| Crystal | Space group | System | Theory | Remark | Result |
|---|---|---|---|---|---|
| NiAu4 | I4/m | (110) surface, 8.9 Å film | r2SCAN meta-GGA | - | workfunction 5.12 eV |
| HfCu2Al | P6_3/mmc | (10-10) slab, 7.2 Å film | HSE06 hybrid DFT | doubtful: it includes the strain energy of another functional's geometry | surface energy σ 2.31 J m-2 |
| Ga6NP5 | C222 | neutral interstitial Cu, 24-atom cell, from the pure elements | MACE-MPA-0 (machine-learned potential) | - | formation energy 1.31 eV |
| ZnMnAsO | P4/nmm | - | DFT (PBEsol) | - | max. atomic spin moment ms 3.526 μ_B |